Calculated properties

Calculations on Na6AsPS8 (Pm, no. 6) (+2% uniaxial strain along [001], other dimensions held) with r²SCAN yield a mean NN distance of 2.334 Å, a minimum first-shell distance around P of 2.040 Å and a longest P bond length in the first coordination shell of 2.052 Å.
With PBEsol+SOC, we obtain for V2Ti2O7 (Fd-3m, no. 227) a magnetic moment of 0.36 μB/atom.
With GGA-PBEsol, we obtain for Ti2NbPt3 (Amm2, no. 38) a formation enthalpy of -0.52 eV per atom.
With DFT-LDA, we obtain for CsBe4As3 (P4/mmm, no. 123) a calculated energy gap of 0.37 eV.